Computed values

aqueous oxidation of the Si-Ge bond of SiH2-Ge on an edge of a ten-atom cage cut from silicon and capped with H, as on a (100) face, with Si elsewhere (a cluster model of SiGe) by peracetic acid, 3 further explicit waters, etchant at 1 mol/L, one-step oxidation | ωB97M-V/SMD//B3LYP-D4 (remark: this method missed its lab check; a structure keeps a stray imaginary mode; ωB97M-V's barriers for Ge and SiGe are far above those from measured etch rates) | gas-phase electronic part of the Gibbs energy barrier at 25 °C: 136.3 kJ/mol | continuum solvation part of the Gibbs energy barrier at 25 °C: -68.6 kJ/mol | zero-point part of the Gibbs energy barrier at 25 °C: -2.7 kJ/mol | thermal enthalpy part of the Gibbs energy barrier at 25 °C: 3.7 kJ/mol | entropic (-TΔS) part of the Gibbs energy barrier at 25 °C: 47.8 kJ/mol
Mo_Al near the amorphous Al₂O₃/MoS₂ monolayer heterointerface, 2.0 Å into the amorphous Al2O3 from interface 1, at a site bonded to 4 O | r²SCAN+rVV10 (remark: one site in one model; includes a wider rearrangement of the stack; the defect moves or rebonds away from this site; not converged with the cell's size; the same calculation in HSE06 missed its lab check) | transition level above valence band of monolayer MoS2 (+2/+1): 1.53 eV
indium adatom on rhodium (111), unreacted with the surface | RPBE (remark: the same calculation in r2SCAN+rVV10 missed its lab check) | binding energy against the free atom (positive if bound): 2.87 eV
monolayer MoS₂ capped with amorphous SiO₂, S atom (bonded to 3 Mo at 2.38 to 2.40 Å; 2.2 Å from the defect's centre; 1.6 Å into the monolayer MoS2 from the interface) at an S vacancy with added 2 F (charge 0; 0.8 Å into the monolayer MoS2 from the interface) in a stack | HSE06 ΔSCF on HSE06+D3(BJ) geometries (remark: atoms' shifts narrowly missed their lab check; one small model of the interface) | core-level S 2p binding-energy shift (relative to the same atom without the defect): 0.07 eV
non-crystalline SiO₂ carrying 4.1 Si-CH₃ terminations per nm² of surface, O atom (bonded to H, and to Si of the surface) of intact adsorbed OH, coverage 0.69 per nm² | r²SCAN+rVV10 (remark: one small patch, and a learned potential made the glass; at best metastable, as a reacted form is lower; a bond of the surface opens) | bond length O-H: 0.96 Å | bond length O-Si (to the surface): 1.63 Å | height above the adsorbate-free surface's top heavy atom: 0.3 Å
gas-phase conversion of SiF₂(CH₃)₂ to SiF₃CH₃ via protonolysis by HF with release of CH₄ | ωB97X-D3(BJ) | Si-F distance (new bond in the first product): 1.58 Å | Si-F Mayer bond order (new bond in the first product): 1.15 | Hirshfeld charge on the Si in the first product: 0.59 e | H-C distance (new bond in the second product): 1.10 Å | H-C Mayer bond order (new bond in the second product): 1.00
post-reactive complex for RuHF₄ + AlH₃ → RuH₂F₃ + AlH₂F (ligand exchange, gas phase), quartet | r²SCAN-D4//ωB97X-D3(BJ) (ωB97X-V for some structures) (remark: not checked against measurements) | enthalpy at 298 K relative to the separated reactants: -195.4 kJ/mol
amorphous In-Ga-Zn-O (In:Ga:Zn = 2:1:2), Ga atom (bonded to 5 O; to 4 O without the defect; 3.20 Å from the defect) at an O vacancy (charge 0; the missing O was bonded to 2 In and 1 Ga; nearest metals In at 1.5 Å, In at 2.0 Å, Ga at 2.1 Å, Ga at 3.2 Å and Zn at 3.4 Å) | r2SCAN (remark: not checked against measurements; a learned potential made the glass; with the core hole its sign may differ) | initial-state Ga 1s binding-energy shift (relative to its element's mean in the defect-free film): -0.31 eV | initial-state Ga 1s binding-energy shift (relative to the same atom without the defect): -0.39 eV
tetragonal TiSrO₃ in I4/mcm, manganese dopant on a titanium site, charge -1, spin 2, about C1 symmetry, nucleus: O with 1 Ti at 1.88 Å, 1 Mn at 1.98 Å and 4 Sr at 2.67 to 2.83 Å, 1.98 Å from the atom with the most spin | HSE06 (remark: some of the distortion may be the host's own) | principal ¹⁷O hyperfine value (smallest in size): -1.47 MHz | principal ¹⁷O hyperfine value (middle in size): -2.64 MHz | principal ¹⁷O hyperfine value (largest in size): -3.23 MHz | core-polarization part of the isotropic ¹⁷O hyperfine coupling: 0.13 MHz
an O vacancy with added H near the interface of Al2O3 on In-terminated InAs(001), 0.4 Å into the amorphous Al2O3 from interface 1, the upper cation-terminated (001) face of InAs against Al2O3 | HISS (remark: one site in one model; one charge is only metastable; the same calculation in HSE06 missed its lab check) | transition level above valence band of InAs (0/-1): 1.27 eV
Er-doped polar orthorhombic HfO₂ (Pca2₁) with Er on 6.25% of cation sites and charge-compensating vacancies on 1.56% of O sites, clamped to the polar phase's (001) plane at -2% biaxial strain, in its own lowest orientation, one quasi-random Hf30Er2O63 cell | r²SCAN+rVV10 (remark: not checked against measurements; 4f levels left out) | calculated band gap (counting any defect levels): 3.84 eV
amorphous In-Ga-Zn-O (In:Ga:Zn = 2:1:3), O atom (bonded to 3 In and 1 Zn; 3.16 Å from the defect) at interstitial H (charge +1; as a hydroxyl; nearest metals Zn at 2.4 Å, Zn at 2.4 Å, In at 2.5 Å, In at 2.6 Å and In at 2.7 Å) | r2SCAN (remark: such values missed their lab check; a learned potential made the glass) | quadrupole coupling C_Q of ¹⁷O: 2.52 MHz | field-gradient asymmetry η: 0.50
gaseous IrCp(vtms), name: (cyclopentadienyl)(vinyltrimethylsilane)iridium | ωB97X-D3(BJ) | shortest Ir-C distance (center to ligand): 2.088 Å | longest Ir-C distance (center to ligand): 2.259 Å | Cp-Ir-vtms angle: 142 degrees
perovskite BaZrO3 with 2 Ga for Zr and 1 O vacancy in 8 formula units, lowest arrangement found, stress-free, space group Amm2, pseudocubic axes a ≤ b ≤ c | r²SCAN+rVV10 (remark: not checked against measurements; its symmetry isn't settled; includes local shifts around the defects) | mean polar displacement of Zr along a: 0.000 Å | mean polar displacement of Zr along b: 0.000 Å | mean polar displacement of Zr along c: 0.000 Å | ionic polarization from formal charges: 0.1 μC/cm²
TiO₂(101) (anatase, clean surface), N atom (bonded to 2 H and N; donating 2 H bonds to O) of intact adsorbed N2H4, coverage 0.86 per nm² | HSE06 ΔSCF on r²SCAN+rVV10 geometries | core-level N 1s binding energy (from the vacuum level of the adsorbate-free surface, calibrated to one measured line): 405.19 eV
interstitial H in amorphous SnO2, 18 sampled sites that can trap electrons, Fermi level at the conduction band minimum | DD-PBE0 (remark: a learned potential made the glass; not checked against measurements) | share of sites whose stable charge is +1: 100 %
amorphous InGaZnO4 with 6.9 OH per nm², band of the symmetric Si-Cl stretch of Cl bonded to Si (mixed with the skeletal bend at Si bonded to two Cl, O and Si; the 3rd highest in wavenumber of 3 such; one mode per cell) at the reacting site before the step O-Si(SiCl3)Cl2* + H2O → O-Si(SiCl3)Cl(OH)* + HCl (earlier: Si2Cl6 binds at O-H and loses Cl as HCl; SiCl3 = trichlorosilyl), 1.2 nm² cell | rev-vdW-DF2 (remark: not checked against measurements; one small patch, and a learned potential made the glass) | infrared intensity (per cell, field normal to the surface): 9.0 km/mol
strontium- and germanium-codoped wurtzite AlN, with 4.17% and 4.17% of cation sites occupied, respectively, stress-free, one quasi-random Al44Sr2Ge2N48 cell, uniform polarization reversal through the layered hexagonal structure | LDA (remark: not checked against measurements) | switching barrier: 242.4 meV per formula unit | energy of the reversed state relative to the start, with the dopants left in place: 5.1 meV per formula unit | spontaneous polarization (half the charge switched along c): 133.3 μC/cm²
amorphous In-Zn oxide (In:Zn = 1:5), O atom (bonded to 4 Zn; 3.77 Å from the defect) at interstitial H (charge -1; as a hydroxyl; nearest metals Zn at 2.4 Å, Zn at 2.4 Å, In at 2.6 Å, Zn at 2.7 Å and In at 2.9 Å) | r2SCAN (remark: not checked against measurements; a learned potential made the glass; it may ionize in a larger cell; metals trap two of the electrons, and in HSE06 such forms are almost never as stable as charge +1; without the cell's charged background, about 0.2 eV higher per unit of positive charge; with the core hole its sign may differ) | initial-state O 1s binding-energy shift (relative to its element's mean in the defect-free film): 0.09 eV | initial-state O 1s binding-energy shift (relative to the same atom without the defect): 0.12 eV
hydroxylated m-HfO₂(-111) slab carrying 2.3 terminal OH and 2.3 bridging OH groups per square nanometre, reaction O-H* + AlMeCl2 → O-AlCl2* + CH4 (first ligand exchange), 1.31 nm² cell | transition-state theory on HSE06-D3(BJ)//r²SCAN+rVV10 (remark: r2SCAN+rVV10 missed its lab check on barriers; a barrierless path may exist) | log10 of the rate constant of crossing the barrier in s⁻¹ (from the adsorbed state, 100 °C): 2.6 | log10 of the rate constant of crossing the barrier in s⁻¹ (from the adsorbed state, 200 °C): 4.7 | log10 of the rate constant of crossing the barrier in s⁻¹ (from the adsorbed state, 300 °C): 6.1 | log10 of the rate constant of crossing the barrier in s⁻¹ (from the adsorbed state, 400 °C): 7.1
As on Ga's site near the interface of Al2O3 on cation-terminated In0.5Ga0.5As(001), 9.3 Å into the In0.5Ga0.5As from interface 2, the lower cation-terminated (001) face of In0.5Ga0.5As against Al2O3, at a site bonded to 4 As | r2SCAN (remark: one site in one model; one charge is only metastable; the same calculation in HSE06 missed its lab check) | transition level above valence band of In0.5Ga0.5As (+2/+1): -0.11 eV | transition level above valence band of In0.5Ga0.5As (+1/0): 0.22 eV
the aqueous cleavage of the Ti-O bond of Ti(OH)2F-OTi(OH)3 (a cluster model of TiO2) by HF, 3 further explicit waters, etchant at 1 mol/L, a path on which the metal first binds the new group | r²SCAN-D4/SMD//B3LYP-D4 (remark: this method missed its lab check; includes the metal's uptake of water; the metal may hold too few waters; forms with a further bridge, which can be much lower, were left out) | Gibbs energy of the reactant complex relative to the separated reactants (25 °C): -12.6 kJ/mol | Gibbs energy of the first transition state relative to the separated reactants (Ti-F forms, 25 °C): -4.8 kJ/mol | Gibbs energy of the intermediate relative to the separated reactants (with the bond whole and a new group other than water on the metal, 25 °C): -51.9 kJ/mol | Gibbs energy of the second transition state relative to the separated reactants (Ti-O breaks, 25 °C): 5.9 kJ/mol | Gibbs energy of the product complex relative to the separated reactants (25 °C): -27.1 kJ/mol
amorphous Al2O3 with 7.2 F per nm², F atom (bonded to 2 Al of the surface; F-surface Al 1.90 to 1.91 Å) of reacted F2 (split into 2 × F (on Al)), coverage 0.90 per nm² | r²SCAN+rVV10 (remark: one small patch, and a learned potential made the glass; the surface is metastable, as it has a lower form; other products may be lower) | height above the adsorbate-free surface's top heavy atom: -1.5 Å
a-In-Ga-O (cation ratio In:Ga = 2:1), In atom (neighbours O at 2.04, 2.06, 2.09, 2.17 and 2.54 Å; nearest metal Ga at 3.10 Å; 2.18 Å from the defect) at an O vacancy (charge +2; the missing O was bonded to 4 In; nearest metals In at 2.1 Å, In at 2.2 Å, In at 2.4 Å, In at 2.7 Å and In at 3.2 Å) | LAK ΔSCF on r²SCAN geometries (remark: not checked against measurements; a learned potential made the glass; without the cell's charged background, about 0.2 eV higher per unit of positive charge) | core-level In 3d binding-energy shift (relative to its element's mean in the defect-free film): 0.36 eV
gaseous SnHF, name: fluorohydridotin | G0W0@ωB97X-D3(BJ)//ωB97X-D3(BJ) | binding energy of occupied level 1 (counted from the highest, with levels of like energy grouped): 9.6 eV
MoSi₂ in I4/mmm, freestanding 1.19-nm-thick (101)-oriented thin film, 12 atomic layers, both faces Si-terminated and cut 0.99 Å above the next Mo layer, with 7.4 F atoms/nm² adsorbed in an ordered layer on the top face, 300 K, current along [1-1-1] | r2SCAN (remark: not checked against measurements) | ballistic conductance per width: 3.54 G₀/nm | ballistic conductance per cross-sectional area: 0.231 ×10¹⁵ S/m² | ratio to the bulk's ballistic conductance per area: 1.71 | ratio to the bulk's conductivity (at the same constant relaxation time): 0.928 | ratio to the clean film's ballistic conductance (along the same crystal direction): 0.567
the aqueous cleavage of the Sn-O bond of Sn(OH)3-OGa(OH)2(H2O) (a cluster model of an oxide of In, Ga, Zn or Sn, such as IGZO or ITO) by H3PO4, 3 further explicit waters, etchant at 1 mol/L, a path on which the metal first binds the new group | ωB97M-V/SMD//B3LYP-D4 (remark: this method missed its lab check; a lower path may exist; the metal has fewer neighbors than in many solids, so may react far more easily than its film; the metal may hold too few waters; ωB97M-V's barriers on metals are below measured ones; forms with a further bridge, which can be much lower, were left out) | zero-point part of the Gibbs energy barrier at 25 °C: 0.6 kJ/mol | thermal enthalpy part of the Gibbs energy barrier at 25 °C: -4.8 kJ/mol | entropic (-TΔS) part of the Gibbs energy barrier at 25 °C: 10.0 kJ/mol
HfSiO₄ in I4₁/amd, silicon–titanium defect pair (Si_{Hf}–Ti_{Hf}), charge +1, spin 1/2, about C1 symmetry, nucleus: O with 2 Si at 1.65 to 1.72 Å, 2.68 Å from the atom with the most spin | HSE06 | net p spin on the atom (in its PAW sphere): 0.036 electrons
gaseous AlMe(OAc), name: (acetato)(methyl)aluminium | binary-encounter-Bethe (BEB) theory on G0W0 levels//ωB97X-D3(BJ) (remark: not checked against measurements) | electron energy at the peak of the ionization cross section: 76 eV
breakdown of surface-bound CH₂NH₂ to adsorbed CH₂ and NH₂ fragments on (010)-oriented ScSi (Sc/Si surface termination, unit cell edges c < a < b) | optB88-vdW//rev-vdW-DF2 (remark: not checked against measurements) | reaction energy (each species adsorbed separately): -0.61 eV
SnF₄ bulk phase in I4/mmm, etch reaction SnF4(s) + 4 HI(g) → SnI4(g) + 4 HF(g) | r²SCAN+rVV10 | overall reaction energy per atom removed: -0.40 eV
P-doped Σ7 (321)[-111] symmetric tilt grain boundary of fcc Ir, 1.21 solute atoms per nm² | PBEsol (remark: the same calculation in r2SCAN missed its lab check) | segregation energy from its most stable site in bulk Ir (negative if bound) (most stable site): -1.94 eV